{"formula": "TiN(111)/o-Hf0.5Zr0.5O2/TiN(111) heterostructure with extra O at an areal density of 5.6 nm⁻²", "case": "Ti atom (bonded to 1 H at 1.74 Å and 5 N at 2.14 to 2.20 Å; bonded to the added H; 2.3 Å into the electrode from the electrode's outer plane that the polarization points towards) at interstitial H (2.6 Å into the electrode from the electrode's outer plane that the polarization points towards) in a stack", "xc": "r2SCAN", "remark": "one small model of the interface; the oxide has a head-to-head domain wall", "Bader charge of Ti (ground state) [e]": 1.74}
{"formula": "pristine TiN (100) facet", "case": "surface Ti atom (bonded to 5 N, and to Cl of the adsorbate; 0.1 Å above the adsorbate-free surface's top heavy atom; one of 2 alike) beside the adsorbed product of the step HfCl3* → HfCl2* + Cl* (earlier: HfCl4 dissociates at its bond to Cl), coverage 0.86 per nm²", "xc": "r2SCAN on r2SCAN+rVV10 geometries", "remark": "the product may have lower forms", "Bader charge of Ti (ground state) [e]": 1.94, "Bader charge of Ti (with the core hole, counting its charge) [e]": 1.56}
{"formula": "bare Ti(0001) surface", "case": "surface Ti atom (bonded to 12 Ti; 2.2 Å below the surface's top heavy atom; one of 16 alike)", "xc": "r2SCAN on r2SCAN+rVV10 geometries", "Bader charge of Ti (ground state) [e]": 0.19, "Bader charge of Ti (with the core hole, counting its charge) [e]": -0.89}
{"formula": "monoclinic HfO2(001) between TiN(111) electrodes", "case": "Ti atom (bonded to 3 N at 2.10 to 2.11 Å and 2 O at 2.25 to 2.26 Å; in the electrode's outer plane) in a stack", "xc": "r2SCAN", "remark": "one small model of the interface", "Bader charge of Ti (ground state) [e]": 1.24}